First-principles data

compound	symmetry	case	functional	remark	me* [m_0]
orthorhombic HfSn2SiO8	Pmmn	-	r2SCAN	-	0.32
kyanite (Al2SiO5)	-	+1% biaxial strain in the (001) plane	r2SCAN	doubtful: a label or description may not fit the structure that was computed	0.41
trigonal zirconium(IV) molybdate	P-3m1	at 3 GPa	r2SCAN+rVV10	-	0.86
tetragonal Pb2HfTiO6	P4/mmm	-	MGGAC	doubtful	0.82
triclinic C11H15CuCl2N2O2	P1	at 4 GPa	mTASK	doubtful	4.26
hexagonal lead disulfide	P6_3mc	-	MVS	-	0.35
alpha-stannous selenide	-	-	GAM	-	0.20
SnCd3S4	Pm	-	LDA	doubtful	0.42